[r²SCAN] SrCoSb2S5 (I4/mcm): density = 4.34 g/cc, formation energy with respect to competing phases = 175 meV/atom, cohesive energy E_c = 3.62 eV/atom
[r²SCAN] LiFe₃Pd₄Al₈ (Pm-3m, cubic): maximum local magnetic moment = 2.18 μ_B, magnetisation μ_0M = 0.08 T, absolute DOS spin polarization at E_F = 13 %, energy of the lowest non-ferromagnetic order relative to the ferromagnetic state = -74 meV per magnetic atom